First-principles data

Formula	System	Functional	Remark	Result
first transition state in the aqueous cleavage of the Si-O bond of Si(OH)3-OH by OH⁻	4 further explicit waters, etchant at 1 mol/L, associative path; at this point: Si-O forms	ωB97M-V/SMD//B3LYP-D4	-	Si-O Wiberg bond order (bond to the leaving group) 0.71; intrinsic atomic orbital charge on the central Si 1.89 e; intrinsic atomic orbital charge on the leaving O -0.93 e; Si-O Wiberg bond order (forming bond) 0.22
first transition state in the aqueous cleavage of the Si-O bond of Si(OSiH3)(OH)F-OSiH3 (a cluster model of SiO2) by two HF	3 further explicit waters, etchant at 1 mol/L, its parts already together, associative path; at this point: Si-F forms	ωB97M-V/SMD//B3LYP-D4	-	Si-O Wiberg bond order (bond to the leaving group) 0.71; intrinsic atomic orbital charge on the central Si 1.97 e; intrinsic atomic orbital charge on the leaving O -1.00 e; Si-F Wiberg bond order (forming bond) 0.18
fifth transition state in the aqueous cleavage of the Si-O bond of SiF3-OHf(OH)3 (a cluster model of a silicate of Hf) by HF	3 further explicit waters, etchant at 1 mol/L, associative path; at this point: Si-O breaks	ωB97M-V/SMD//B3LYP-D4	-	Si-O Wiberg bond order (bond to the leaving group) 0.09; intrinsic atomic orbital charge on the central Si 2.03 e; intrinsic atomic orbital charge on the leaving O -0.84 e
second transition state in the aqueous cleavage of the Si-O bond of Si(OSiH<sub>3</sub>)(OH)F-OSiH<sub>3</sub> (a cluster model of SiO<sub>2</sub>) by HF<sub>2</sub>⁻ with NH<sub>4</sub>⁺	3 further explicit waters, etchant at 1 mol/L, its parts already together, associative path; at this point: H transfer	ωB97M-V/SMD//B3LYP-D4	the vibrations don't confirm a saddle	Si-O Wiberg bond order (bond to the leaving group) 0.45; intrinsic atomic orbital charge on the central Si 1.96 e; intrinsic atomic orbital charge on the leaving O -0.92 e
the second transition state in the aqueous cleavage of the Si-O bond of Si(OH)F2-OSi(OH)3 (a cluster model of SiO2) by two HF	3 further explicit waters, etchant at 1 mol/L, its parts already together, associative path; at this point: 3 H transfers	ωB97M-V/SMD//B3LYP-D4	-	Si-O Wiberg bond order (bond to the leaving group) 0.66; intrinsic atomic orbital charge on the central Si 2.03 e; intrinsic atomic orbital charge on the leaving O -1.02 e
first transition state in the aqueous cleavage of the Si-O bond of Si(OH)3-OH by HF	6 further explicit waters, etchant at 1 mol/L, associative path; at this point: Si-F forms	ωB97M-V/SMD//B3LYP-D4	-	Si-O Wiberg bond order (bond to the leaving group) 0.71; intrinsic atomic orbital charge on the central Si 1.92 e; intrinsic atomic orbital charge on the leaving O -0.88 e; Si-F Wiberg bond order (forming bond) 0.18
the second transition state in the aqueous cleavage of the Si-O bond of Si(OSi(OH)3)2(OH)-OSi(OH)3 (a cluster model of SiO2) by water (helped by H3PO4)	3 further explicit waters, etchant at 1 mol/L, associative path; at this point: H transfer	ωB97M-V/SMD//B3LYP-D4	-	Si-O Wiberg bond order (bond to the leaving group) 0.47; intrinsic atomic orbital charge on the central Si 1.90 e; intrinsic atomic orbital charge on the leaving O -0.91 e
third transition state in the aqueous cleavage of the Si-O bond of Si(CH2OH)(OH)2-OSiH3 (a cluster model of a low-k film or a silane's monolayer) by HF	3 further explicit waters, etchant at 1 mol/L, associative path; at this point: Si-O breaks	ωB97M-V/SMD//B3LYP-D4	-	Si-O Wiberg bond order (bond to the leaving group) 0.25; intrinsic atomic orbital charge on the central Si 1.82 e; intrinsic atomic orbital charge on the leaving O -0.86 e
first transition state in the aqueous cleavage of the Si-O bond of Si(OH)2-O in the ring Si(OH)2O(SiH2O) (a cluster model of strained SiO2) by F⁻ with NH4⁺	3 further explicit waters, etchant at 1 mol/L, its parts already together, associative path; at this point: Si-F forms	ωB97M-V/SMD//B3LYP-D4	-	Si-O Wiberg bond order (bond to the leaving group) 0.65; intrinsic atomic orbital charge on the central Si 1.89 e; intrinsic atomic orbital charge on the leaving O -1.05 e; Si-F Wiberg bond order (forming bond) 0.13
first transition state in the aqueous cleavage of the Si-O bond of Si(CH3)F2-OSiH3 (a cluster model of a low-k organosilicate) by acid hydrolysis with H3O⁺	3 further explicit waters, etchant at 1 mol/L, associative path; at this point: Si-O forms	ωB97M-V/SMD//B3LYP-D4	-	Si-O Wiberg bond order (bond to the leaving group) 0.70; intrinsic atomic orbital charge on the central Si 1.90 e; intrinsic atomic orbital charge on the leaving O -0.99 e; Si-O Wiberg bond order (forming bond) 0.19
the second intermediate in the aqueous cleavage of the Si-O bond of Si(OH)3-OSi(OH)3 (a cluster model of SiO2) by water	6 further explicit waters, in pure water, associative path; at this point: adduct	ωB97M-V/SMD//B3LYP-D4	-	Si-O Wiberg bond order (bond to the leaving group) 0.51; intrinsic atomic orbital charge on the central Si 1.86 e; intrinsic atomic orbital charge on the leaving O -1.02 e
intermediate in the aqueous cleavage of the Si-O bond of Si(OH)2-O in the ring Si(OH)2O(SiH2O)2 (a cluster model of strained SiO2) by water (helped by NH3)	3 further explicit waters, etchant at 1 mol/L, associative path; at this point: adduct	ωB97M-V/SMD//B3LYP-D4	-	Si-O Wiberg bond order (bond to the leaving group) 0.65; intrinsic atomic orbital charge on the central Si 1.85 e; intrinsic atomic orbital charge on the leaving O -1.02 e
second transition state for cleavage of the Si–O bond in the SiO<sub>2</sub> cluster model Si(OSiH<sub>3</sub>)(OH)<sub>2</sub>-OSiH<sub>3</sub> by OH⁻ in water	1 further explicit water, etchant at 1 mol/L, associative path; at this point: Si-O breaks	ωB97M-V/SMD//B3LYP-D4	-	Si-O Wiberg bond order (bond to the leaving group) 0.24; intrinsic atomic orbital charge on the central Si 1.88 e; intrinsic atomic orbital charge on the leaving O -1.06 e
first reaction intermediate formed when the HF<sub>2</sub>⁻ ion cleaves the Si-O bond of Si(OSiH<sub>3</sub>)F<sub>2</sub>-OSiH<sub>3</sub> (a model cluster for SiO<sub>2</sub>) in aqueous solution	no further explicit waters, etchant at 1 mol/L, associative path; at this point: adduct	ωB97M-V/SMD//B3LYP-D4	-	Si-O Wiberg bond order (bond to the leaving group) 0.70; intrinsic atomic orbital charge on the central Si 2.00 e; intrinsic atomic orbital charge on the leaving O -1.02 e
second intermediate in the aqueous cleavage of the Si-O bond of Si(OH)F2-OH by water	3 further explicit waters, in pure water, associative path; at this point: adduct	ωB97M-V/SMD//B3LYP-D4	-	Si-O Wiberg bond order (bond to the leaving group) 0.64; intrinsic atomic orbital charge on the central Si 1.96 e; intrinsic atomic orbital charge on the leaving O -0.86 e
second saddle point on the path by which H<sub>3</sub>PO<sub>4</sub> and H<sub>3</sub>O⁺ together cleave the Si–O bond of the SiO<sub>2</sub> model compound Si(OSiH<sub>3</sub>)<sub>3</sub>-OSiH<sub>3</sub> in water	3 further explicit waters, etchant at 1 mol/L, its parts already together, associative path; at this point: Si-O breaks	ωB97M-V/SMD//B3LYP-D4	-	Si-O Wiberg bond order (bond to the leaving group) 0.22; intrinsic atomic orbital charge on the central Si 1.89 e; intrinsic atomic orbital charge on the leaving O -0.85 e
the second transition state in the aqueous cleavage of the Si-O bond of Si(OH)3-OH by HF with H3PO4	3 further explicit waters, etchant at 1 mol/L, its parts already together, associative path; at this point: H transfer	ωB97M-V/SMD//B3LYP-D4	-	Si-O Wiberg bond order (bond to the leaving group) 0.67
first intermediate in the aqueous cleavage of the Si-O bond of Si(OH)2F-OH by F⁻ with NH4⁺	3 further explicit waters, etchant at 1 mol/L, its parts already together, associative path; at this point: adduct	ωB97M-V/SMD//B3LYP-D4	-	Si-O Wiberg bond order (bond to the leaving group) 0.67; intrinsic atomic orbital charge on the central Si 1.95 e; intrinsic atomic orbital charge on the leaving O -0.89 e
the second transition state in the aqueous cleavage of the Si-O bond of Si(OH)-O at a bridgehead of the cage Si(OSiH2O)3SiH (a cluster model of SiO2) by water (helped by H3PO4)	3 further explicit waters, etchant at 1 mol/L, associative path; at this point: Si-O breaks and H transfer	ωB97M-V/SMD//B3LYP-D4	-	Si-O Wiberg bond order (bond to the leaving group) 0.40; intrinsic atomic orbital charge on the central Si 1.86 e; intrinsic atomic orbital charge on the leaving O -0.90 e
second intermediate in the aqueous cleavage of the Si-O bond of Si(OH)2F-OH by HF with HCl	3 further explicit waters, etchant at 1 mol/L, its parts already together, associative path; at this point: adduct	ωB97M-V/SMD//B3LYP-D4	-	Si-O Wiberg bond order (bond to the leaving group) 0.42; intrinsic atomic orbital charge on the central Si 1.99 e; intrinsic atomic orbital charge on the leaving O -0.71 e
first transition state in the aqueous cleavage of the Si-O bond of Si(OH)3-OSi(NH2)3 (a cluster model of silicon oxynitride) by F⁻	3 further explicit waters, etchant at 1 mol/L, associative path; at this point: Si-F forms	ωB97M-V/SMD//B3LYP-D4	-	Si-O Wiberg bond order (bond to the leaving group) 0.70; intrinsic atomic orbital charge on the central Si 1.91 e; intrinsic atomic orbital charge on the leaving O -1.01 e; Si-F Wiberg bond order (forming bond) 0.23
first intermediate in the cleavage of the Si–O bond of the SiO<sub>2</sub> cluster model Si(OH)<sub>2</sub>F-OSi(OH)<sub>3</sub> by H<sub>3</sub>PO<sub>4</sub> in aqueous solution	1 further explicit water, etchant at 1 mol/L, associative path; at this point: adduct	ωB97M-V/SMD//B3LYP-D4	-	Si-O Wiberg bond order (bond to the leaving group) 0.67; intrinsic atomic orbital charge on the central Si 1.94 e; intrinsic atomic orbital charge on the leaving O -1.02 e